Simulation summary

trigonal RhAgCs<sub>2</sub>Cl<sub>6</sub> in #164; r2SCAN meta-GGA; effective mass of electrons: 1.66 mₑ
BaCaBi2O4I2 in Amm2, +3% biaxial strain in the (001) plane; HSE06 hybrid DFT; computed minimum direct band gap: 3.982 eV
trigonal Sr<sub>2</sub>SiN<sub>2</sub>F<sub>2</sub> in #164; DFT-LDA; computed minimum direct band gap: 1.368 eV
monoclinic CuAg<sub>3</sub>La<sub>2</sub> in #8; r2SCAN meta-GGA; enthalpy of formation: -0.26 eV/atom
orthorhombic CuLu<sub>2</sub>O<sub>4</sub> in #64, same cell size and shape as La<sub>2</sub>CuO<sub>4</sub>; PBEsol+DMFT; largest long-lived d-shell local moment in the paramagnetic state: 0.841 μB; maximum instantaneous local moment of a d shell: 0.938 μB
tetragonal Ni<sub>2</sub>TiTaGe<sub>4</sub> in #99, at a pressure of 10 GPa; DFT (PBEsol); mean atomic volume: 13.6 Å^3/atom
monoclinic HfBaAs<sub>2</sub>O<sub>8</sub> in #12; TASK (remark: doubtful); effective mass of electrons: 0.95 mₑ
rhombohedral SnCdAsSb in #160, +4.5% strain along the [0001] axis, no transverse cell relaxation; BLYP; density of states N(E) averaged over approximately E<sub>F</sub> ± 0.2 eV: 0.100 states/eV per atom; strain energy: 9.941 meV atom⁻¹; applied uniaxial stress (σ > 0 for tension): 1.744 GPa
Ti2W2C3 in I4/mmm; PET-OMat-S (machine-learned potential); incompressibility: 233 GPa
LaIrCoO6 in P312; MACE-MPA-0 (machine-learned potential); incompressibility: 117 GPa
orthorhombic NiRhYLa in #38; PET-OMat-S (machine-learned potential); lowest zone-centre optic mode frequency (negative when imaginary): 75.58 cm-1
triclinic GaNaGeSe<sub>3</sub>S in #1; DFT (PBEsol); hole effective mass (harmonic mean over directions): 0.778 mₑ; arithmetic mean of the Voigt and Reuss shear moduli: 9.56 GPa; polycrystalline Young's modulus (Hill): 25.01 GPa; highest Gamma-point phonon wavenumber of the calculated cell: 367.4 cm-1; enthalpy of mixing ΔH<sub>mix</sub> from the I-4 end members NaGaGeS<sub>4</sub> and NaGaGeSe<sub>4</sub>: -0.154 meV atom⁻¹; polycrystalline Poisson's ratio ν (Hill average): 0.308
cubic Cd<sub>2</sub>Ir in #225; MACE-MPA-0 (machine-learned potential); arithmetic mean of the Voigt and Reuss shear moduli: 22.37 GPa; polycrystalline Young's modulus (Hill): 62.13 GPa; C<sub>11</sub>: 119.2 GPa; C<sub>12</sub>: 80.12 GPa; C<sub>44</sub>: 24.49 GPa; polycrystalline Poisson's ratio ν (Hill average): 0.389
tetragonal CrMgCa<sub>2</sub>O<sub>6</sub> in #87; HSE06 hybrid DFT; effective mass of electrons: 1.13 mₑ
GeSi3 in Cmcm, -0.75% biaxial strain in the (001) plane; evGW@r²SCAN; computed band gap: 1.03 eV
cubic InNiPdAl in #216; LAK; density of states N(E) averaged over approximately E<sub>F</sub> ± 0.2 eV: 0.383 states/eV per atom; average band velocity magnitude at E<sub>F</sub>: 8.772 10⁵ m/s
tetragonal Ga<sub>3</sub>Ni<sub>2</sub>Co in #123; r2SCAN meta-GGA; unit-cell parameter a: 2.813 Å; lattice parameter c: 8.938 Å; theoretical density: 9.050 g/cm^3; mean nearest-neighbour distance: 2.480 Å
rhombohedral WV<sub>3</sub>Ta<sub>2</sub> in #166; r2SCAN meta-GGA; phonon-induced electrical resistivity parallel to the basal plane at room temperature: 14.53 μΩ cm; c-axis electron-phonon resistivity at room temperature: 11.18 μΩ cm; λ<sub>e</sub>-ph: 0.125; electron mean free path λ (300 K): 20.52 nm
orthorhombic B<sub>2</sub>S<sub>3</sub> in #36; r²SCANh; computed band gap: 3.08 eV; vs experimental value: B2S3 (phase not stated): band gap = 3.7 eV
Y2Pt2Cu in Immm; optB88-vdW; mean atomic volume: 20.3 Å^3/atom
CsAuBr6 in R-3; DD-PBE0; computed band gap: 1.62 eV
tetragonal Rh<sub>2</sub>WMg in #123; PET-OMAD-S (machine-learned potential); enthalpy of formation: -0.32 eV/atom
rhombohedral Pt<sub>3</sub>STe<sub>4</sub>Se in #146; r²SCAN+D3(BJ); enthalpy of formation: -0.41 eV/atom
orthorhombic Bi<sub>2</sub>CdCa<sub>2</sub> in #36; HSE12s; computed minimum direct band gap: 0.457 eV; hole effective mass (harmonic mean over directions): 0.087 mₑ